At the r2SCAN+rVV10 level, C<sub>6</sub>H<sub>18</sub>SSi<sub>2</sub> in C2/c shows a band gap pressure coefficient of 379 meV/GPa, a calculated bandgap volume deformation potential α<sub>V</sub> of -2.58 eV, a calculated dE_g^dir/d ln V of -2.58 eV and a bulk modulus B of 6.8 GPa.
At the r2SCAN+rVV10 level, silver hexachlororhenate(IV) (Ag<sub>2</sub>ReCl<sub>6</sub>) in R-3 shows a band gap pressure coefficient of -44.6 meV/GPa, a calculated bandgap volume deformation potential α<sub>V</sub> of 1.26 eV, a calculated dE_g^dir/d ln V of 0.98 eV, a logarithmic derivative of the magnetic moment with respect to volume of 0.09 and a bulk modulus B of 28.1 GPa.
At the DFT (r2SCAN) level, BaZn<sub>3</sub>V<sub>2</sub>O<sub>10</sub>H<sub>2</sub> in R-3m shows a band gap pressure coefficient of -29.1 meV/GPa, a calculated bandgap volume deformation potential α<sub>V</sub> of 2.95 eV, a calculated dE_g^dir/d ln V of 3.04 eV and a bulk modulus B of 101 GPa.
At the DFT (r2SCAN) level, BiMgF<sub>5</sub> (bismuth magnesium fluoride) in C2/c shows a band gap pressure coefficient of 28.6 meV/GPa, a calculated bandgap volume deformation potential α<sub>V</sub> of -2.19 eV and a bulk modulus B of 76.5 GPa.
At the r2SCAN+rVV10 level, C<sub>10</sub>H<sub>14</sub>N<sub>2</sub>O<sub>8</sub>P<sub>2</sub>Zn<sub>2</sub> in P2<sub>1</sub>/c shows a band gap pressure coefficient of -26.3 meV/GPa, a calculated bandgap volume deformation potential α<sub>V</sub> of 0.55 eV, a calculated dE_g^dir/d ln V of 0.54 eV and a bulk modulus B of 20.9 GPa.
According to DFT (r2SCAN), zinc orthosilicate (Zn<sub>2</sub>SiO<sub>4</sub>) in I-42m has a band gap pressure coefficient of 32.2 meV/GPa, a calculated bandgap volume deformation potential α<sub>V</sub> of -3.65 eV, a calculated dE_g^dir/d ln V of -3.49 eV and a bulk modulus B of 113 GPa.
At the r2SCAN+rVV10 level, C4H4F3LiO6S in P21/c shows a band gap pressure coefficient of 58.8 meV/GPa, a calculated bandgap volume deformation potential α<sub>V</sub> of -0.79 eV, a calculated dE_g^dir/d ln V of -0.79 eV and a bulk modulus B of 13.5 GPa.
According to DFT (r2SCAN), fergusonite thulium orthoniobate (remark: 4f levels left out) has a band gap pressure coefficient of -1.9 meV/GPa, a calculated bandgap volume deformation potential α<sub>V</sub> of 0.31 eV, a calculated dE_g^dir/d ln V of -0.95 eV and a bulk modulus B of 162 GPa.
At the r2SCAN+U+rVV10 level, K3NaFeCl6 in C2/c shows a band gap pressure coefficient of -18.3 meV/GPa, a calculated bandgap volume deformation potential α<sub>V</sub> of 0.44 eV, a calculated dE_g^dir/d ln V of 0.38 eV, a logarithmic derivative of the magnetic moment with respect to volume of 0.00 and a bulk modulus B of 24.0 GPa.
At the DFT (r2SCAN) level, the Mg-Zr-Ru-Sn compound MgZrRuSn in F-43m shows a band gap pressure coefficient of 18.1 meV/GPa, a calculated bandgap volume deformation potential α<sub>V</sub> of -2.49 eV, a calculated dE_g^dir/d ln V of -2.49 eV and a bulk modulus B of 137 GPa.
According to r2SCAN+rVV10, C<sub>5</sub>H<sub>3</sub>AgO<sub>3</sub> in P2<sub>1</sub>/c has a band gap pressure coefficient of -67.8 meV/GPa, a calculated bandgap volume deformation potential α<sub>V</sub> of 1.40 eV, a calculated dE_g^dir/d ln V of 1.01 eV and a bulk modulus B of 20.7 GPa.
At the DFT (r2SCAN) level, Ba<sub>2</sub>NbO<sub>9</sub>P<sub>2</sub>F in P2<sub>1</sub> shows a band gap pressure coefficient of 1.8 meV/GPa, a calculated bandgap volume deformation potential α<sub>V</sub> of -0.08 eV, a calculated dE_g^dir/d ln V of -0.08 eV and a bulk modulus B of 46.2 GPa.
According to r2SCAN+rVV10, In<sub>2</sub>SeS in R3m has a band gap pressure coefficient of -146 meV/GPa, a calculated bandgap volume deformation potential α<sub>V</sub> of 5.00 eV, a calculated dE_g^dir/d ln V of 2.36 eV and a bulk modulus B of 34.1 GPa.
According to DFT (r2SCAN), La2GaN3 in C2/c has a band gap pressure coefficient of 9.0 meV/GPa, a calculated bandgap volume deformation potential α<sub>V</sub> of -1.16 eV, a calculated dE_g^dir/d ln V of -1.19 eV and a bulk modulus B of 129 GPa.
At the r2SCAN+U level, Mg<sub>2</sub>CrO<sub>5</sub>B in Pbam shows a band gap pressure coefficient of 9.6 meV/GPa, a calculated bandgap volume deformation potential α<sub>V</sub> of -1.67 eV, a calculated dE_g^dir/d ln V of -2.23 eV, a logarithmic derivative of the magnetic moment with respect to volume of 0.20 and a bulk modulus B of 173 GPa.
At the DFT (r2SCAN) level, CoAl<sub>2</sub>Cr<sub>3</sub>S<sub>8</sub> (cobalt aluminum chromium sulfide) in R3m shows a band gap pressure coefficient of 15.2 meV/GPa, a calculated bandgap volume deformation potential α<sub>V</sub> of -1.45 eV, a calculated dE_g^dir/d ln V of -1.71 eV, a logarithmic derivative of the magnetic moment with respect to volume of 0.50 and a bulk modulus B of 95.9 GPa.
At the r2SCAN+rVV10 level, LaPb<sub>6</sub>O<sub>7</sub>Cl in C2/m shows a band gap pressure coefficient of -42.0 meV/GPa, a calculated bandgap volume deformation potential α<sub>V</sub> of 1.14 eV, a calculated dE_g^dir/d ln V of 0.75 eV and a bulk modulus B of 27.2 GPa.
According to DFT (r2SCAN), La<sub>3</sub>AlTiS<sub>7</sub> (lanthanum aluminum titanium sulfide) in P6<sub>3</sub> has a band gap pressure coefficient of -14.3 meV/GPa, a calculated bandgap volume deformation potential α<sub>V</sub> of 0.85 eV, a calculated dE_g^dir/d ln V of 0.72 eV, a logarithmic derivative of the magnetic moment with respect to volume of 0.05 and a bulk modulus B of 59.3 GPa.
At the r2SCAN+rVV10 level, C17H22N2O2 in P1 shows a band gap pressure coefficient of -1.9 meV/GPa, a calculated bandgap volume deformation potential α<sub>V</sub> of 0.03 eV, a calculated dE_g^dir/d ln V of -0.82 eV and a bulk modulus B of 15.5 GPa.
At the r2SCAN+U level, MnSnO<sub>4</sub> (manganese tin oxide) in I4<sub>1</sub>md shows a band gap pressure coefficient of 33.5 meV/GPa, a calculated bandgap volume deformation potential α<sub>V</sub> of -7.21 eV, a calculated dE_g^dir/d ln V of -6.63 eV, a logarithmic derivative of the magnetic moment with respect to volume of 0.62 and a bulk modulus B of 215 GPa.
At the r2SCAN+rVV10 level, C<sub>11</sub>H<sub>8</sub>BrNO<sub>3</sub> in P-1 shows a band gap pressure coefficient of -33.4 meV/GPa, a calculated bandgap volume deformation potential α<sub>V</sub> of 0.44 eV, a calculated dE_g^dir/d ln V of 0.50 eV and a bulk modulus B of 13.2 GPa.
According to r2SCAN+rVV10, C<sub>14</sub>H<sub>19</sub>NO in Pc has a band gap pressure coefficient of -105 meV/GPa, a calculated bandgap volume deformation potential α<sub>V</sub> of 1.31 eV, a calculated dE_g^dir/d ln V of 0.65 eV and a bulk modulus B of 12.4 GPa.
According to DFT (r2SCAN), MoBiO<sub>4</sub>F in C2/m has a band gap pressure coefficient of -137 meV/GPa, a calculated bandgap volume deformation potential α<sub>V</sub> of 5.66 eV, a calculated dE_g^dir/d ln V of 4.97 eV and a bulk modulus B of 41.3 GPa.
At the r2SCAN+rVV10 level, InSr<sub>2</sub>SbS<sub>5</sub> in Cmc2<sub>1</sub> shows a band gap pressure coefficient of -5.5 meV/GPa, a calculated bandgap volume deformation potential α<sub>V</sub> of 0.28 eV, a calculated dE_g^dir/d ln V of -0.27 eV and a bulk modulus B of 50.3 GPa.
At the r2SCAN+rVV10 level, AlSe in P63/mmc shows a band gap pressure coefficient of -176 meV/GPa, a calculated bandgap volume deformation potential α<sub>V</sub> of 4.63 eV and a bulk modulus B of 26.2 GPa.
At the r2SCAN+U level, Co<sub>3</sub>CrP<sub>4</sub>O<sub>16</sub> in Pm shows a band gap pressure coefficient of 2.9 meV/GPa, a calculated bandgap volume deformation potential α<sub>V</sub> of -0.20 eV, a calculated dE_g^dir/d ln V of -1.33 eV, a logarithmic derivative of the magnetic moment with respect to volume of 0.04 and a bulk modulus B of 68.9 GPa.
At the r2SCAN+rVV10 level, Ba<sub>4</sub>Te<sub>3</sub>Se in Cmmm shows a band gap pressure coefficient of -55.8 meV/GPa, a calculated bandgap volume deformation potential α<sub>V</sub> of 1.90 eV, a calculated dE_g^dir/d ln V of 1.90 eV and a bulk modulus B of 34.1 GPa.
According to DFT (r2SCAN), Sr<sub>2</sub>PtTiO<sub>6</sub> (strontium platinum titanium oxide) in P2<sub>1</sub>/c has a band gap pressure coefficient of 17.5 meV/GPa, a calculated bandgap volume deformation potential α<sub>V</sub> of -3.30 eV, a calculated dE_g^dir/d ln V of -3.28 eV and a bulk modulus B of 188 GPa.
According to DFT (r2SCAN), α-B in R-3m has a band gap pressure coefficient of -13.6 meV/GPa, a calculated bandgap volume deformation potential α<sub>V</sub> of 2.92 eV, a calculated dE_g^dir/d ln V of 5.81 eV and a bulk modulus B of 214 GPa. Measurements on B (phase not stated) find a bulk modulus of 178 GPa (isothermal).
At the r2SCAN+U level, K2Mn2O3 in P21/c shows a band gap pressure coefficient of 31.1 meV/GPa, a calculated bandgap volume deformation potential α<sub>V</sub> of -2.06 eV, a calculated dE_g^dir/d ln V of -2.56 eV, a logarithmic derivative of the magnetic moment with respect to volume of 0.11 and a bulk modulus B of 66.2 GPa.
According to DFT (r2SCAN), RbCsCO<sub>3</sub> in C2/c has a band gap pressure coefficient of 198 meV/GPa, a calculated bandgap volume deformation potential α<sub>V</sub> of -5.72 eV, a calculated dE_g^dir/d ln V of -5.72 eV and a bulk modulus B of 28.9 GPa.
According to DFT (r2SCAN), tantalum(IV) oxide (TaO<sub>2</sub>) in I4<sub>1</sub>/a has a band gap pressure coefficient of 3.2 meV/GPa, a calculated bandgap volume deformation potential α<sub>V</sub> of -0.83 eV, a calculated dE_g^dir/d ln V of -0.28 eV and a bulk modulus B of 264 GPa.